First-principles data

At the DD-PBE0 on r2SCAN geometries level, an extra Al atom in amorphous MgAl2O4 (charge +3, mean over cells) (remark: not checked against measurements; a learned potential made the glass; a lower path may be missing) shows a migration barrier over 10 Å from the lowest-energy site of 3.63 eV.
At the r²SCAN level, H interstitial defect in amorphous InGaZnO4 (total charge +1, hydroxyl with metal–O distances 1.92 Å (Ga), 2.21 Å (In), 2.29 Å (Zn), H lying 1.84 Å from the nearest other O) (remark: a learned potential made the glass; this method's wavenumbers just missed their lab check) shows a ν_O-H (harmonic) of 3405 cm^-1, a d(O–H) of 0.982 Å and a net charge on H by Bader partitioning of 0.60 e.
At the r2SCAN+rVV10 level, wurtzite ZnO with Cd on 16.7% of the cation sites (stress-free, one quasi-random Zn40Cd8O48 cell) shows a mean Born effective charge of Zn, ⊥ c of 2.12 e, a mean Born dynamical charge of Zn along [0001] or [001] (c axis) of 2.16 e, a mean Born effective charge of Cd, ⊥ c of 2.21 e, a mean Born dynamical charge of Cd along [0001] or [001] (c axis) of 2.28 e, a mean Born effective charge of O, ⊥ c of -2.14 e and a mean Born dynamical charge of O along [0001] or [001] (c axis) of -2.18 e.
According to detailed balance with unit sticking on optB88-vdW//rev-vdW-DF2, adsorbed SiH3I on Si/Ti-terminated Ti5Si3(0001) (remark: the same calculation in rev-vdW-DF2 missed its lab check on binding energies; the program warned about an electronic state; an adsorbate has partly split) has a log10 of the desorption rate constant in s⁻¹ at 200 °C of -12.4, a log10 of the desorption rate constant in s⁻¹ at 300 °C of -7.3 and a log10 of the desorption rate constant in s⁻¹ at 400 °C of -3.8.
At the optB88-vdW//rev-vdW-DF2 level, the reaction Cu(hfac)2(g) + 8/3 Al(CH3)3(g) → CuAl2(s) + 2/3 Al(hfac)(CH3)2(g) + 4/3 CF2CCHCCF(g) + 8/3 CO(g) + 4 CH4(g) + 4 HF(g) (hfac: hexafluoroacetylacetonate) (remark: this method missed its lab check, putting depositions too far uphill) shows an electronic reaction energy ΔE_r of 4.14 eV, a free energy change of the reaction at 200 °C, 1 bar of each gas of -2.29 eV, a free energy change of the reaction at 300 °C, 1 bar of each gas of -3.54 eV and a free energy change of the reaction at 400 °C, 1 bar of each gas of -4.78 eV.
At the r2SCAN+rVV10 level, wurtzite GaN with Li on 12.5% of the cation sites and Ti on 25% of the cation sites (stress-free, one quasi-random Ga30Ti12Li6N48 cell) (remark: not checked against measurements) shows a longitudinal acoustic velocity along c (open circuit) of 7.00 km/s.
According to TASK on r2SCAN+rVV10 geometries, a short-circuited Rh(111)/HfO2(111)/Rh(111) capacitor with the film in the ferroelectric Pca2_1 phase (single-domain slab with 6 cation planes, fcc rhodium strained to fit it, atomically abrupt interfaces, polarization measured from the cubic fluorite structure) (remark: the same calculation in r2SCAN+rVV10 missed its lab check; includes any change in the interface's bonding) has an n-type SBH difference between polarization states (away from minus toward the electrode) of -0.10 eV.
According to r²SCAN, Cd_Ir at the (111) CTB in iridium (space group Fm-3m) (remark: not checked against measurements) has an E_seg at the site nearest the fault plane, negative for binding of -0.169 eV.
At the HISS level, an O vacancy near the interface in Hf0.5Zr0.5O2/SiO2/Si(001) (within the amorphous SiO2 layer adjoining the upper (001) silicon surface, at a distance of 2.2 Å from interface 1, 2 Si in the site's first shell) (remark: one site in one model; one charge is only metastable; not converged with the cell's size; the same calculation in HSE06 missed its lab check) shows an energy of the +2/+1 charge transition level above the valence-band maximum of silicon of -0.75 eV and an energy of the +1/0 charge transition level above the valence-band maximum of silicon of -0.79 eV.
At the HSE06 on r2SCAN+rVV10 geometries level, the 180-degree domain wall lying in the (100) plane of tetragonal PbTi0.833Hf0.167O3 (single random configuration of 180 sites) (remark: not checked against measurements) shows an E_DW of 175 mJ/m².
According to harmonic transition-state theory on RPBE//rev-vdW-DF2, the reaction Al(CH3)F* → Al(CH3)* + F* on Al/Rh-terminated RhAl(110) has a lg(k_fwd/s⁻¹) at 200 °C of 5.9, a lg(k_fwd/s⁻¹) at 300 °C of 7.2, a lg(k_fwd/s⁻¹) at 400 °C of 8.1 and a log10 of the reverse reaction rate per site in s⁻¹ at unit coverages and 300 °C of 11.2.
According to harmonic transition-state theory on RPBE//rev-vdW-DF2, the step BI* + H* → HI* + B* on the (321) facet of Mo (remark: only an estimate, as no saddle converged) has a lg(k_f/s⁻¹) at 200 °C, site-normalised, unit coverages of 2.4, a lg(k_f/s⁻¹) at 300 °C, site-normalised, unit coverages of 4.4 and a lg(k_f/s⁻¹) at 400 °C, site-normalised, unit coverages of 5.8.
According to r²SCAN, a Co self-interstitial (Co_i) in cobalt monosilicide (space group P213) (lowest-energy non-dumbbell interstitial found, in an open site) has a relaxation volume V_rel calculated with a supercell of 128 lattice sites of 18.2 Å3, a Bader charge on the interstitial Co atom of -1.71 e and a magnetic moment of the cobalt interstitial of 0.84 μ_B.
According to rev-vdW-DF2, *CH3OH → *CH2OH + *H over Pt(111) has a C-H separation at the saddle point for the dissociating bond of 1.53 Å, a ν‡ (magnitude of the imaginary frequency, fixed slab) of 801 cm^-1, a net atomic Bader charges summed over the adsorbate in the transition state of 0.26 e and a ZPE correction to E_a,fwd of -0.16 eV.
At the r²SCAN level, Ga on the Al site (GaAl) in α-aluminum(III) oxide (space group R-3c) (N↑ − N↓ equivalent to 1 μB at q = -1 and 0 μB at q = -2) (remark: one charge is never the lowest (negative U); from an extrapolated curve; such values missed their lab check) shows a Franck–Condon relaxation energy in charge state -2 after a vertical transition from charge state -1 of 1.48 eV and a mean number of phonons emitted (Huang–Rhys factor) on relaxing in charge state -2 from the charge -1 geometry of 32.
At the PBE0-D3(BJ)/SMD//B3LYP-D4 level, Si-Si bond oxidation in an aqueous medium with HO2⁻ as the oxidant (silicon represented by a Si(SiH3)2(OH)-SiH3 cluster) (1 further explicit water, etchant at 1 mol/L, an alternative to the lowest path found, multistep oxidation) (remark: this method missed its lab check; the vibrations don't confirm a saddle; with so few waters the separated reactants lie too high, so the etchant seems too reactive) shows an activation free energy at 25 °C (largest rise from the reactants or any earlier minimum) of 42.1 kJ mol⁻¹.